crystal, symmetry, functional, shear modulus [GPa], Young's modulus [GPa], experimental value
Ag7 Al7 F32 H1 Tc1, P1, r2SCAN meta-GGA, 25, 65, -
HoPdSb, Pnma, r2SCAN meta-GGA, 42, 110, -
Al2 O6 Sr3, I4/mmm, r2SCAN meta-GGA, 76, 191, -
orthorhombic-I ZrO2, Pbca, r2SCAN meta-GGA, 112, 288, "ZrO2 (phase not stated): shear modulus 95 GPa (ceramic, 298 K, dense, CaO-stabilised), Young's modulus 200 GPa (ceramic, in tension)"
Al24 Os1 Re23 Si24, Amm2, r2SCAN meta-GGA, 174, 415, -
Ac2 O2 Te1, I4/mmm, r2SCAN+rVV10, 36, 91, -
O4 Ta1 Tl3, Imm2, r2SCAN meta-GGA, 12, 31, -
N24 Na1 Si12 Ti1 W5, Pm, r2SCAN+rVV10, 57, 145, -
CaGeB2O6, C2/c, r2SCAN meta-GGA, 136, 335, -
Al4 Ba1 Si2 Zn1, R-3m, r2SCAN meta-GGA, 40, 99, -
Pt3 Sn1, P63/mmc, r2SCAN meta-GGA, 52, 146, -
O7 Te1 Zn4, F-43m, r2SCAN meta-GGA, 35, 98, -
YAgSn, F-43m, r2SCAN meta-GGA, 39, 99, -
SnV2O7, Pa-3, r2SCAN+U+rVV10, 28, 73, -
K2 O9 Os2, P-1, r2SCAN+U, 11, 30, -
Ca4Ag7Co15Mn6O42, P3, r2SCAN+U+rVV10, 35, 95, -